Simulation summary

Task: estimate the optB88-vdW result for Sr2PBr in I41/amd.
Answer: electron effective mass m* 0.21 m₀

Task: estimate the MS1 result for MgCd3TeS2Se in Pm.
Answer: electron effective mass m* 0.15 m₀